Simulation summary

rMS-RPBEl gives ZrAu6Al (space group P4/mmm) a density of states within about 0.2 eV of the Fermi energy of 0.547 states/eV per atom.
r2SCAN predicts that Gd2La2ON3 (space group Pm) has a density of states within about 0.2 eV of the Fermi energy of 0.191 states/eV per atom, a degree of spin polarisation around EF of -0.01 % and a maximum atom-resolved spin moment of 6.983 μB.
LDA gives CaIr2Al3 (space group P4/mmm) a density of states within about 0.2 eV of the Fermi energy of 0.268 states/eV per atom.
r2SCAN gives Nb3TiC2N2 (space group Pmm2) a density of states within about 0.2 eV of the Fermi energy of 0.352 states/eV per atom.
PBEsol gives NbVSi (space group P4/nmm) a density of states within about 0.2 eV of the Fermi energy of 0.524 states/eV per atom, a direction-averaged Drude plasma frequency of 4.034 eV, a basal-plane Drude plasma energy ħω_p of 4.027 eV, a free-carrier plasma energy in the c direction of 4.048 eV, an orientation-averaged ρλ product of 13.48 10⁻¹⁶ Ω m² and an in-plane ρλ product of 13.65 10⁻¹⁶ Ω m².
PBEsol predicts that PtCoSi (space group F-43m) has a density of states within about 0.2 eV of the Fermi energy of 0.512 states/eV per atom, a ⟨vF⟩ of 5.678 10⁵ m/s, a GH of 79.17 GPa, a VRH Young's modulus of 212.2 GPa, a single-crystal elastic constant C11 of 376.7 GPa and a single-crystal elastic constant C12 of 143.6 GPa.
BEEF-vdW gives ScRhCuSi2 (space group I-4m2) a density of states within about 0.2 eV of the Fermi energy of 0.639 states/eV per atom.
optB88-vdW predicts that Sc2ZrN2 (space group R-3m) has a density of states within about 0.2 eV of the Fermi energy of 0.500 states/eV per atom.
r2SCAN+rVV10 predicts that YNiAg (space group Cmcm) (at the lattice parameters of YPtAg) has a density of states within about 0.2 eV of the Fermi energy of 0.648 states/eV per atom.
LDA gives TiZr3Mo2C3 (space group P3m1) a density of states within about 0.2 eV of the Fermi energy of 1.040 states/eV per atom.
HSEsol+SOC gives YRu (space group Pm-3m) a density of states within about 0.2 eV of the Fermi energy of 0.474 states/eV per atom, a ⟨vF⟩ of 9.238 10⁵ m/s, a GH of 57.62 GPa, a VRH Young's modulus of 150.5 GPa, a single-crystal elastic constant C11 of 241.4 GPa and a single-crystal elastic constant C12 of 73.56 GPa.
r2SCAN+SOC predicts that V2GaC (space group P63/mmc) has a density of states within about 0.2 eV of the Fermi energy of 0.563 states/eV per atom.